Ba2SrSc2O6 in I4/mmm; r²SCAN; electron density-of-states effective mass: 2.4 m_0; CB effective density of states at 300 K: 9.6e+19 per cm³; gap to the next-higher conduction band: 1.38 eV; hole mass: 1.4 m_0; density of states effective mass of holes: 2.4 m_0; effective DOS N_v (T = 300 K): 9.5e+19 per cm³
ScMg4 in I4/m; r²SCAN; Sc 3d orbital occupancy per atom: 2.2; band center ε_3d − E_F of occupied Sc states: -1.05 eV
(NH4)2(N2H6)(SO4)2 in P-1; r2SCAN+rVV10; N 2p orbital occupancy per atom: 4.0; N 2p-band center vs. VBM (occupied states): -7.08 eV; H 1s orbital occupancy per atom: 0.5; H 1s-band center vs. VBM (occupied states): -7.20 eV; S 3p orbital occupancy per atom: 1.2; S 3p-band center vs. VBM (occupied states): -5.61 eV
Fe5Pt in Cmmm; r²SCAN; stiffness matrix element C44: 124 GPa; stiffness matrix element C55: 51.4 GPa; stiffness matrix element C66: 117 GPa
CuNi2SeS2 in Cmc21; r²SCAN; average nickel spin moment with its induced spin polarisation included: 1.28 μB
YWN3 in R3c; r²SCAN; stiffness matrix element C11: 386 GPa; stiffness matrix element C12: 182 GPa; stiffness matrix element C13: 100 GPa; stiffness matrix element C33: 213 GPa; stiffness matrix element C44: 24.4 GPa; stiffness matrix element C14: 51.6 GPa
BaZn4Sn3 in P4/mmm; r²SCAN; reflectance at 450 nm: 60 %; reflectance at 550 nm: 55 %; reflectance at 633 nm: 57 %; reflectance at 650 nm: 57 %
AgCoSe2 in C2/m; HSE06; computed minimum direct energy gap: 1.09 eV; bandgap calculated with spin–orbit coupling (SOC): 0.32 eV; computed lowest direct bandgap including spin-orbit interaction: 1.09 eV
NaMnAs in P4/nmm; r²SCAN; bulk elastic modulus: 40 GPa
Ti2Co4GaGe in R-3m; r²SCAN; interband imaginary permittivity ε″ at 3 eV: 32; interband imaginary permittivity ε″ at 5 eV: 9.7
Sr4CuAu3 in Pmm2; r²SCAN (remark: metallic, and in good metals electrons carry most of the heat); Pugh ratio (K/G): 2.10; longitudinal elastic wave velocity (v_l): 2.99 km/s; speed of sound (transverse waves): 1.61 km/s; v_m: 1.80 km/s; Debye characteristic temperature: 174 K; theoretical minimum κ_L: 0.36 W m⁻¹ K⁻¹
Ni(NO3)2·6H2O in P-1; r2SCAN+U+rVV10; N 2p orbital occupancy per atom: 1.8; N 2p-band center vs. VBM (occupied states): -7.80 eV; H 1s orbital occupancy per atom: 0.4; H 1s-band center vs. VBM (occupied states): -7.26 eV; Ni 3d orbital occupancy per atom: 8.2; Ni 3d-band center vs. VBM (occupied states): -1.95 eV
CaFe2Al3 in Cmcm; r²SCAN; maximum spin moment within an atomic sphere: 2.31 μB; E(best non-AM order) − E(best AM order): -379 meV per magnetic atom
C15H16N2O4S in P-1; r2SCAN+rVV10; C 2p orbital occupancy per atom: 2.7; C 2p-band center vs. VBM (occupied states): -5.17 eV; H 1s orbital occupancy per atom: 0.7; H 1s-band center vs. VBM (occupied states): -5.38 eV; O 2p orbital occupancy per atom: 4.4; O 2p-band center vs. VBM (occupied states): -4.02 eV
UOIBr in Pc; r2SCAN+rVV10; m_h* along b: 9.8 m_0; hole effective mass at 6° from the c axis: 16 m_0; effective mass of holes at 6° to the bc-plane normal: 36 m_0
Cd2Ru2O7 in Fd-3m; r²SCAN; slope of E_g versus pressure: -6.1 meV/GPa; computed bandgap volume deformation potential α_V: 1.10 eV; computed a_V (lowest direct gap): 1.38 eV; d(log moment)/d(log volume): 0.20; hydrostatic bulk modulus: 181 GPa
NbFeCoIr in Pmmm; r²SCAN; d(log moment)/d(log volume): 2.14; hydrostatic bulk modulus: 211 GPa
La2AgAl5 in Cmcm; r²SCAN; interband imaginary permittivity ε″ at 3 eV: 17; interband imaginary permittivity ε″ at 5 eV: 6.1
AgGeBO4 in I-4; r²SCAN; stiffness matrix element C16: -1.0 GPa
ScTi3Sn2C2 in P3m1; r²SCAN; bare Drude plasma energy: 3.94 eV; minimum Drude plasma frequency over polarization directions: 2.42 eV; position of the lowest plasmon resonance: 15.60 eV; solar absorptance of an opaque sample: 47 %; daylight transmittance of a 10 nm film: 26 %; bandwidth of hyperbolic dispersion: 0.00 eV
Ag12In3Sn in P4/mmm; r²SCAN; cell volume per atom: 18.5 A^3/atom
Tl2MgSnS4 in I-42m; r2SCAN+rVV10; Tl 6s orbital occupancy per atom: 1.8; Tl 6s-band center vs. VBM (occupied states): -4.35 eV; Tl 6p orbital occupancy per atom: 1.0; Sn 5s orbital occupancy per atom: 1.2; Sn 5s-band center vs. VBM (occupied states): -8.54 eV; Sn 5p orbital occupancy per atom: 2.0
Cs2Mg3F8 in C2/m; r²SCAN; formation energy relative to the convex hull: 46 meV atom⁻¹; cohesive energy of the solid: 4.57 eV per atom; D_calc: 3.69 g/cc
Sc2Pd4Zn3 in C2/m; r²SCAN; stiffness matrix element C46: 9.7 GPa